Formula & Symmetry & Case & Functional & Remark & Result \\
\hline
AgZnVO4 & I-4 & vanadium-on-zinc antisite defect & r²SCAN with HSE06 band edges & further charges may be stable & transition level above valence band (+3/+2) 0.82 eV; transition level below conduction band (+1/0) 0.78 eV \\
NpPt6B2 & P6/mmm & - & r2SCAN meta-GGA & - & field gradient Vzz (Pt) 17.4 ×10²¹ V/m²; field gradient's asymmetry (Pt) 0.09; field gradient Vzz (B) -0.12 ×10²¹ V/m²; quadrupole coupling size (B) 0.114 MHz; highest NQR line (B) 0.057 MHz \\
monoclinic zinc metavanadate (001)/trigonal silica (01-11) interface & - & - & r²SCAN+rVV10 & - & work of separation 1.94 J/m²; interface dipole -0.72 eV \\
SbAs & R3m & - & rev-vdW-DF2 & - & formation energy -0.01 eV/atom \\
RhPt2Zn5 & I4/mmm & - & r2SCAN meta-GGA & - & field gradient Vzz (Pt) 19.7 ×10²¹ V/m²; field gradient's asymmetry (Pt) 0.00 \\
Tl3Bi2SbTe6 & C2/m & - & r²SCAN+rVV10 & - & field gradient Vzz (Bi) -1.23 ×10²¹ V/m²; field gradient's asymmetry (Bi) 0.22; quadrupole coupling size (Bi) 12.6 MHz; highest NQR line (Bi) 2.09 MHz; field gradient Vzz (Sb) -0.58 ×10²¹ V/m²; field gradient's asymmetry (Sb) 0.37 \\
Mg2AgAu & P4/mmm & recoil-free γ-ray resonance absorption by gold-197 & r2SCAN meta-GGA & - & quadrupole splitting (Au) 0.50 mm/s; field gradient Vzz (Au) 4.72 ×10²¹ V/m²; field gradient's asymmetry (Au) 0.00 \\
Ni0.67Ca0.16P0.12W0.05 metallic glass & - & - & r2SCAN meta-GGA & a learned potential made the glass; the density missed its lab check & Young's modulus 84.784 GPa; mean coordination by solid-angle shells 11.330; mean bond length by solid-angle shells 2.657 Å \\
BaH2SiP4O14 & P-1 & at 600 K & r2SCAN meta-GGA & - & four phonon percent of heat carrying phonons scattering 17; tunnelling percent of conductivity 32 \\
Mg5CdO6 & C2/m & Li on Cd's site, in the growth that favours it most & r²SCAN with HSE06 band edges & - & formation energy with Fermi level in mid gap -0.84 eV \\
Si & Ia-3 & holes & HSE06+SOC & - & highest power factor over relaxation time (300 K) 5.8 ×10¹⁰ W/(m K² s); highest power factor over relaxation time (600 K) 20 ×10¹⁰ W/(m K² s); highest power factor over relaxation time (900 K) 38 ×10¹⁰ W/(m K² s) \\
La3MnIn3Ge2 & P-62m & - & r²SCAN+SOC & - & orbital moments (spins along c, La) -0.005 μB; orbital moments (spins along c, Mn) -0.006 μB; orbital moments (spins along a, Mn) 0.006 μB \\
Sr2LaGaO5 & Fmmm & vanadium atom occupying a gallium lattice site & r²SCAN with HSE06 band edges & - & emission width at 300 K (hole capture at charge +1) 0.73 eV \\
Sr6GaAl & I4/mmm & - & r2SCAN meta-GGA & - & net magnetic moment 0.00 μB/atom \\
Ag2AlTi2S6 & C2/m & - & r²SCAN shifted to the HSE06 gap & - & direct absorption at 589 nm 20 per μm \\
Fe3Te4 & R-3 & - & r²SCAN+SOC & - & magnetic anisotropy constant 0.29 MJ/m³; magnetic anisotropy energy 0.099 meV per magnetic atom; magnetic anisotropy field 1.4 T; magnetic hardness parameter 1.18; bound on the energy product 52 kJ/m³ \\